SCAN gives NbO (P-6m2) a density of states within about 0.2 eV of the Fermi level of 0.483 states/eV per atom and a mean Fermi velocity of 6.490 10⁵ m/s.

LAK predicts that NbRu2Zn (Fm-3m) has a calculated band gap of 0.0 eV.

DFT (PBEsol) predicts that silver bismuth telluride (R3m, rhombohedral) has a calculated band gap of 0.3 eV. Experiment gives AgBiTe2 (rocksalt (B1), Fm-3m) a band gap of 0.3 eV.

DFT (LDA) gives ordered Ga0.875Al0.125As0.25Sb0.75 (Pm, monoclinic) (+2.4% biaxial strain in the (001) plane, other dimensions held) an energy relative to the unstrained cell of 11.90 meV/atom and a mean in-plane stress, positive in tension of 2.847 GPa.

GW (G₀W₀@r²SCAN) predicts that Rb2PdH6 (Fm-3m, cubic) (-0.5% biaxial strain in the (001) plane) has a calculated band gap of 6.1 eV.

GW (G₀W₀@HSE06) predicts that BiN2F5 (Immm, orthorhombic) has a calculated band gap of 7.2 eV.

SevenNet-l3i5 (machine-learned potential) predicts that ordered Ba0.25Ca0.75GeO3 (Pm, monoclinic) has a volume of 11 Å³ per atom.

DFT (PBEsol) gives CsKInBi (R3m) a volume of 43 Å³ per atom.

DFT (PBEsol) predicts that MgSn3 (Pm-3m, cubic) has a volume of 25 Å³ per atom.

DFT (PBEsol) gives ZnY2GeN4 (I-42m, tetragonal) (remark: without LO-TO splitting) a top optical phonon of 670 cm⁻¹.

DFT (r2SCAN) gives MoCo2PtSi5 (Cm) an energy of formation of -0.4 eV per atom.

HSE06+D3(BJ) gives C7H5IO2 (P2_1, monoclinic) (at 3 GPa) a lowest optical phonon at the zone centre (negative if imaginary) of 38.79 cm⁻¹.

DFT (LDA) gives V4C2InSn (P-6m2) (remark: doubtful: the average over energy may be far from the value at the Fermi level itself, and can even change the other way) a density of states within about 0.2 eV of the Fermi level of 0.768 states/eV per atom.

HSE06+D3(BJ) predicts that C8H18N2Te4 (C2/m) has a calculated band gap of 1.3 eV.

HSE12s gives Ti2Fe2RhPdAl2 (P-4m2, tetragonal) (remark: doubtful: the run may have ended in a false, metastable or unconverged electronic or spin state) a net moment of 0.6 μB per atom.

DSH gives C2N4O4S3 (C2/c, monoclinic) (at 1.5 GPa) a calculated band gap of 3.8 eV.

DFT (PBEsol) predicts that Sc2OS2 (P4/nmm, tetragonal) (+3.6% biaxial strain in the (001) plane) has a calculated band gap of 0.0 eV.

DFT (r2SCAN) predicts that RuAl4Ni5 (P3m1, trigonal) (on the lattice of RuCo4Ni5) has a net moment of 0.3 μB per atom.

LAK predicts that Cs2TlCl5 (I4mm, tetragonal) has an energy of formation of -1.7 eV per atom.

hybrid DFT (HSE06) gives CaMgTi4O10 (Amm2, orthorhombic) (-0.5% uniaxial strain along [001]) (remark: doubtful) a mean electron mass of 1.26 electron masses.

r²SCAN+D3(BJ) gives ordered WReS3.5Se0.5 (P3m1, trigonal) (at 2 GPa) a volume of 17 Å³ per atom.

DFT (PBEsol) gives Lu3YO6 (R-3, rhombohedral) (on the lattice of Lu3ScO6) (remark: doubtful) a hole mass (harmonic mean over directions) of 1.712 m_e.

TASK gives Si2HCl5 (P2_1/c, monoclinic) (remark: doubtful) a mean electron mass of 3.20 electron masses.

PBEsol+DMFT gives MnAlBSnO6 (R3, rhombohedral) (on the lattice of HgAlBSnO6) a largest lasting moment of a d shell in the paramagnet of 4.871 μB and a largest instantaneous moment of a d shell of 4.884 μB.